1. Gd2Si2O7 (gadolinium disilicate) in P21/c: r2SCAN calculated VBM–CBM gap 4.5 eV
2. Cs6Te2S in P-31m: HSE06 calculated VBM–CBM gap 2.1 eV
3. AlPbF7 in Imma: r2SCAN calculated VBM–CBM gap 4.1 eV
4. NaMg4 in P-3: r2SCAN calculated VBM–CBM gap 0.0 eV
5. ZnIn2SnO6 in Pna21: r²SCAN+rVV10 calculated VBM–CBM gap 1.9 eV
6. Hf6O14 in P-1: r²SCAN+rVV10 calculated VBM–CBM gap 1.8 eV
7. N2H8Rb3Al4TaF22 in P1: HSE06 calculated VBM–CBM gap 6.5 eV
8. Al5O3N3 in Pmm2: HSE06 calculated VBM–CBM gap 5.0 eV
9. MgEuCsF6 in Imma: HSE06 calculated VBM–CBM gap 4.6 eV
10. HgAgF2 in I4/mmm: HSE06 calculated VBM–CBM gap 0.7 eV
11. Ir5Ta2Si in Pmm2: r2SCAN calculated VBM–CBM gap 0.0 eV
12. VO2 (vanadium(IV) oxide) in I-4: r²SCAN+U calculated VBM–CBM gap 0.2 eV [observed: VO2 (P21/c): band gap 0.7 eV (300 K)]